First-principles data

## B1 Fe6 Ge1 Si1 (P-6)
HISS results
cell volume per atom: 11.4 Å^3/atom

## Si4 Ti1 W1 Zr2 (Pm)
DFT (r2SCAN) results
enthalpy of formation: -0.62 eV per atom